First-principles data

| crystal | space group | case | theory | electronic DOS in a window of about ±0.4 eV centered on the Fermi energy [states/eV per atom] |
|---|---|---|---|---|
| monoclinic La2Pd6BSn | C2/m | neutral interstitial Kr (Kr_i), 30-atom cell | r2SCAN+D3(BJ)+SOC | 0.430 |
| monoclinic TaSnS4 | C2/m | - | HSE06+D3(BJ) | 0.270 |
| orthorhombic Ag6ZnSn2 | Immm | neutral Zn-on-Ag antisite defect (ZnAg) (11-fold site), 27-atom cell | PBEsol | 0.309 |
| 2H-TaSe2 | P6_3/mmc | - | r2SCAN+rVV10 | 0.623 |
| KRuO3 | R-3m | - | SCAN+rVV10 | 0.372 |
| tetragonal Ca2Ir4ZnGe3 | P-4m2 | neutral Ge-on-Ir antisite defect (GeIr) (site 2 of 3), 30-atom cell | PBEsol | 0.420 |
| tetragonal CaYPt2 | P4/mmm | neutral Pt-on-Ca antisite defect (PtCa), 32-atom cell | PBEsol | 0.390 |
| cubic Rh7Ga | Fm-3m | substitutional Zn impurity at the Ga site (ZnGa), 1 in 4 | HSE06 | 0.653 |